DFT results

Compound, Case, Theory, Remark, Result
"alpha-cristobalite SiO2 (101) surface, single silanol coverage 4.9 /nm²", "reaction O-SiMe3* + O3 → O-SiMe2(OOOMe)* (oxidant's insertion; following O-H* + SiMe3(NMe2) → O-SiMe3* + HNMe2; the grafted Si is bonded to one O of the surface), in-plane supercell area 1.63 nm²", transition-state theory on r²SCAN+rVV10, not checked against measurements; one determinant describes ozone poorly, "log rate (base 10, s⁻¹ per free site) with the gas at 1 Torr as the initial state, at 100 °C -7.9; log rate (base 10, s⁻¹ per free site) with the gas at 1 Torr as the initial state, at 200 °C -5.9; log rate (base 10, s⁻¹ per free site) with the gas at 1 Torr as the initial state, at 300 °C -4.6; log rate (base 10, s⁻¹ per free site) with the gas at 1 Torr as the initial state, at 400 °C -3.7; log10 k (s⁻¹) for barrier crossing from the adsorbed state, 100 °C -2.1; log10 k (s⁻¹) for barrier crossing from the adsorbed state, 200 °C 0.7"
otherwise H-terminated Si(110), "reaction Si3H8(g) → Si2H5* + SiH3* (dissociative adsorption) at two bonded surface atoms (bare Si and bare Si), in-plane supercell area 1.25 nm²", transition-state theory on HSE06-D3(BJ)//r²SCAN+rVV10 with a CCSD(T) cluster correction, r2SCAN+rVV10 missed its lab check on barriers; a lower path may exist, "log rate (base 10, s⁻¹ per free site) with the gas at 1 Torr as the initial state, at 400 °C 0.4; log rate (base 10, s⁻¹ per free site) with the gas at 1 Torr as the initial state, at 600 °C 0.4; log rate (base 10, s⁻¹ per free site) with the gas at 1 Torr as the initial state, at 800 °C 0.4; log rate (base 10, s⁻¹ per free site) with the gas at 1 Torr as the initial state, at 1000 °C 0.5; log10 k (s⁻¹) for barrier crossing from the adsorbed state, 400 °C 8.3; log10 k (s⁻¹) for barrier crossing from the adsorbed state, 600 °C 9.2"